DFT results

Within DFT (r2SCAN), Mn3Ir (Cmcm) is found to have a volume per atom of 14.0 A^3/atom.

NaAg2F3 (Pmmn, No. 59) was studied in DFT (r2SCAN), where its silver 4d occupation number per atom equals 9.9, its centre of gravity of the occupied Ag 4d states with respect to the top of the valence band equals -1.54 eV, its fluorine 2p occupation number per atom equals 5.7 and its centre of gravity of the occupied F 2p states with respect to the top of the valence band equals -3.67 eV.

Na2Nb3Cl9 (C2/m, No. 12) was studied in r2SCAN + spin-orbit coupling, where its spin-splitting energy ΔE (VB) equals 0.00 meV, its valence-band linear Rashba/Dresselhaus spin-splitting coefficient equals 0.00 eV Å, its spin splitting of the conduction band equals 0.00 meV and its spin-splitting parameter α of the conduction band equals 0.00 eV Å.

Within DFT (r2SCAN), Li6Ir2Ga (R-3m) is found to have an absorptive part of the interband relative permittivity at 3 eV of 9.9 and an absorptive part of the interband relative permittivity at 5 eV of 2.8.